DFT results

r2SCAN on HSE06 geometries gives W on Hf's site next to a vacancy of O in monoclinic HfO2 (P21/c) (charge +1, spin 1/2, on the O site with 4 Hf at a mean 2.20 Å, about C1 symmetry, nucleus: Hf with 6 O at 2.00 to 2.23 Å, 3.48 Å from the atom with the most spin) an atomic spin population (Voronoi partitioning) of -0.008 electrons. PBEsol on HSE06 geometries predicts that a defect pair of silicon-site boron and silicon-site magnesium (BSi–MgSi) in 4H-SiC (4H polytype, charge 0, spin 3/2, on the quasi-cubic site of Si and the quasi-cubic site of Si, about C1 symmetry, nucleus: Mg with 4 C at 2.12 to 2.16 Å, part of the defect, 2.12 Å from the atom with the most spin) (remark: the ground state is unsure) has an atomic spin population (Voronoi partitioning) of 0.127 electrons. HSE06 predicts that a defect pair of substitutional germanium and substitutional tellurium (GeSi–TeSi) in c-Si (charge +1, spin 1/2, about C3v symmetry, nucleus: Te with 3 Si at 2.63 to 2.64 Å and 1 Ge at 2.73 Å, part of the defect, 2.73 Å from the atom with the most spin) (remark: probably depends on the cell's size; sensitive to the k-mesh) has an atomic spin population (Voronoi partitioning) of 0.015 electrons, a net s-electron spin within the atom's projector augmented-wave sphere of 0.044 electrons, a p-projected spin magnetization within the atom's PAW sphere of -0.025 electrons and an integrated d spin density inside the atomic PAW sphere of 0.001 electrons. HSE06 predicts that a defect pair of zirconium-site niobium and zirconium-site scandium (NbZr–ScZr) in monoclinic ZrO<sub>2</sub> (charge +1, spin 1/2, about C1 symmetry, nucleus: Sc with 7 O at 2.12 to 2.31 Å, part of the defect, 2.2 Å from the atom with the most spin) (remark: a lower, rearranged state exists) has an atomic spin population (Voronoi partitioning) of -0.007 electrons, a net s-electron spin within the atom's projector augmented-wave sphere of -0.001 electrons, a p-projected spin magnetization within the atom's PAW sphere of -0.002 electrons and an integrated d spin density inside the atomic PAW sphere of -0.007 electrons.